r2SCAN-D4//ωB97X-D3(BJ) gives the gas-phase dissociative ionization e⁻ + Ni(OH)(acac) → Ni(OH)⁺ + acac + 2 e⁻ (acac: acetylacetonato) (remark: not checked against measurements) a thermochemical threshold E_th(0 K) of 12.71 eV.
ωB97M-V//ωB97X-D3(BJ) predicts that electron-impact ion-pair formation from gas-phase HCOOH giving HOCO⁺ and H⁻ (parent molecule: formic acid) (remark: not checked against measurements) has a thermochemical threshold E_th(0 K) of 11.44 eV.
B2GP-PLYP-D3(BJ)//ωB97X-D3(BJ) predicts that the gas-phase dissociative electron attachment e⁻ + B(OMe)3 → B(OMe)2⁻ + OCH3 (remark: not checked against measurements) has a thermochemical threshold E_th(0 K) of 5.38 eV.
PBE0-D3(BJ)//ωB97X-D3(BJ) gives the gas-phase dissociative ionization e⁻ + NiMe → Ni + CH3⁺ + 2 e⁻ (remark: not checked against measurements; the double hybrid and the other functionals disagree) a thermochemical threshold E_th(0 K) of 12.40 eV.
r2SCAN-D4//ωB97X-D3(BJ) gives the gas-phase dissociative ionization e⁻ + TaMeCl2 → TaCl2 + CH3⁺ + 2 e⁻ (remark: not checked against measurements; a ground state's spin is unsure) a thermochemical threshold E_th(0 K) of 13.08 eV.
B2GP-PLYP-D3(BJ)//ωB97X-D3(BJ) predicts that the gas-phase electron-impact dissociative ionization e + InFBr → InBr⁺ + F + 2e (remark: not checked against measurements) has a thermochemical threshold E_th(0 K) of 11.89 eV.
B2GP-PLYP-D3(BJ)//ωB97X-D3(BJ) predicts that the gas-phase dissociative electron attachment e⁻ + SnH2Ph → SnH2⁻ + Ph (remark: not checked against measurements) has a thermochemical threshold E_th(0 K) of 1.12 eV.
B2GP-PLYP-D3(BJ)//ωB97X-D3(BJ) predicts that electron-impact ion-pair formation from gas-phase WOF₂ giving WF₂⁺ and O⁻ (remark: not checked against measurements) has a thermochemical threshold E_th(0 K) of 14.81 eV.
r2SCAN-D4//ωB97X-D3(BJ) predicts that the gas-phase ion-pair formation e⁻ + InMe(NCO) → InMe⁺ + NCO⁻ + e⁻ (remark: not checked against measurements) has a thermochemical threshold E_th(0 K) of 6.62 eV.
CCSD(T)//ωB97X-D3(BJ) predicts that the gas-phase dissociative electron attachment e⁻ + Si(iBu)Cl2 → Si(iBu)Cl⁻ + Cl (remark: not checked against measurements) has a thermochemical threshold E_th(0 K) of 2.40 eV.
B2GP-PLYP-D3(BJ)//ωB97X-D3(BJ) gives the gas-phase ion-pair formation e⁻ + YH(vinyl)2 → YH(vinyl)⁺ + C2H3⁻ + e⁻ (remark: not checked against measurements) a thermochemical threshold E_th(0 K) of 8.66 eV.
PBE0-D3(BJ)//ωB97X-D3(BJ) gives the gas-phase dissociative ionization e⁻ + SH(OMe) → S(OMe) + H⁺ + 2 e⁻ (remark: not checked against measurements) a thermochemical threshold E_th(0 K) of 16.78 eV.
CCSD(T)//ωB97X-D3(BJ) gives the gas-phase ion-pair formation e⁻ + GeH2Cl → GeH2⁺ (as loosely held pieces) + Cl⁻ + e⁻ (remark: not checked against measurements) a thermochemical threshold E_th(0 K) of 8.33 eV.
ωB97M-V//ωB97X-D3(BJ) gives the gas-phase dissociative ionization e⁻ + InF → In⁺ + F + 2 e⁻ (remark: not checked against measurements) a thermochemical threshold E_th(0 K) of 11.11 eV.
ωB97M-V//ωB97X-D3(BJ) gives neutral loss of CH₂ on electron ionization of gaseous CH₂CHO (products: HCO⁺ + CH₂ + 2 e⁻) (parent molecule: vinoxy radical) (remark: not checked against measurements) a thermochemical threshold E_th(0 K) of 12.47 eV.
PBE0-D3(BJ)//ωB97X-D3(BJ) predicts that dissociative ionization of gaseous Mo(C₂H₄)(CO) by electron impact to give Mo(C₂H₄) + CO⁺ + 2 e⁻ (remark: not checked against measurements; a ground state's spin is unsure) has a thermochemical threshold E_th(0 K) of 15.33 eV.
PBE0-D3(BJ)//ωB97X-D3(BJ) gives the gas-phase dissociative ionization e⁻ + RhCp(CO)2 → Rh(CO)2 + Cp⁺ + 2 e⁻ (remark: not checked against measurements) a thermochemical threshold E_th(0 K) of 11.93 eV.
PBE0-D3(BJ)//ωB97X-D3(BJ) gives the gas-phase dissociative ionization e⁻ + i-C3F7 → C3F6 + F⁺ + 2 e⁻ (parent molecule: heptafluoroisopropyl radical) (remark: not checked against measurements) a thermochemical threshold E_th(0 K) of 20.31 eV.
r2SCAN-D4//ωB97X-D3(BJ) predicts that the gas-phase dissociative electron attachment e⁻ + AlHMeCl → AlHCl⁻ + CH3 (remark: not checked against measurements) has a thermochemical threshold E_th(0 K) of 1.86 eV.
r2SCAN-D4//ωB97X-D3(BJ) gives the gas-phase ion-pair formation e⁻ + V(OMe)3 → V(OMe)2⁺ + OCH3⁻ + e⁻ (remark: not checked against measurements) a thermochemical threshold E_th(0 K) of 9.19 eV.
r2SCAN-D4//ωB97X-D3(BJ) gives the gas-phase dissociative electron attachment e⁻ + BEt3 → BEt2⁻ + C2H5 (remark: not checked against measurements) a thermochemical threshold E_th(0 K) of 3.81 eV.
ωB97M-V//ωB97X-D3(BJ) gives the gas-phase ion-pair formation e⁻ + tBuNHNH2 → CH3C(CH2)(CH3)NHNH2⁺ (rearranged) + H⁻ + e⁻ (parent molecule: tert-butylhydrazine) (remark: not checked against measurements) a thermochemical threshold E_th(0 K) of 8.19 eV.
PBE0-D3(BJ)//ωB97X-D3(BJ) predicts that the gas-phase reaction e + AlF₃ → AlF₂ + F⁺ + 2e (remark: not checked against measurements) has a thermochemical threshold E_th(0 K) of 23.79 eV.
ωB97M-V//ωB97X-D3(BJ) gives the electron-induced ionization and fragmentation of an isolated As(CF₃)₃ molecule into a rearranged As(CF₃)₂⁺ ion and a neutral CF₃ fragment (2 outgoing electrons) (remark: not checked against measurements) a thermochemical threshold E_th(0 K) of 11.61 eV.
B2GP-PLYP-D3(BJ)//ωB97X-D3(BJ) gives the gas-phase ion-pair formation e⁻ + TiCl3(OH) → TiCl3⁺ + OH⁻ + e⁻ (remark: not checked against measurements) a thermochemical threshold E_th(0 K) of 11.53 eV.
CCSD(T)//ωB97X-D3(BJ) predicts that the gas-phase reaction e + ZrF(NH₂) → Zr(NH₂) + F⁺ + 2e (remark: not checked against measurements; a ground state's spin is unsure) has a thermochemical threshold E_th(0 K) of 23.86 eV.
B2GP-PLYP-D3(BJ)//ωB97X-D3(BJ) predicts that the gas-phase dissociative electron attachment e⁻ + WEtCl5 → WCl5⁻ + C2H5 (remark: not checked against measurements) has a thermochemical threshold E_th(0 K) of -2.18 eV.
CCSD(T)//ωB97X-D3(BJ) gives the gas-phase dissociative electron attachment e⁻ + n-C5H12 → CH3CH2CHCH2CH3⁻ + H (parent molecule: pentane) (remark: not checked against measurements) a thermochemical threshold E_th(0 K) of 4.19 eV.
r2SCAN-D4//ωB97X-D3(BJ) predicts that the gas-phase dissociative ionization e⁻ + StBu → (CH3)2CS⁺ + CH3 + 2 e⁻ (parent molecule: tert-butanethiyl radical) (remark: not checked against measurements) has a thermochemical threshold E_th(0 K) of 9.50 eV.
B2GP-PLYP-D3(BJ)//ωB97X-D3(BJ) predicts that the gas-phase dissociative ionization e⁻ + AlMe(NH3) → Al(NH3) + CH3⁺ + 2 e⁻ (remark: not checked against measurements; a structure keeps a stray imaginary mode) has a thermochemical threshold E_th(0 K) of 12.67 eV.
ωB97M-V//ωB97X-D3(BJ) gives the F-loss channel forming C₂F⁻ in DEA to gaseous C₂F₂ (parent molecule: difluoroacetylene) (remark: not checked against measurements) a thermochemical threshold E_th(0 K) of 2.21 eV.
r2SCAN-D4//ωB97X-D3(BJ) predicts that the gas-phase dissociative electron attachment e⁻ + MgH(OiPr) → Mg(OiPr) + H⁻ (remark: not checked against measurements) has a thermochemical threshold E_th(0 K) of 2.14 eV.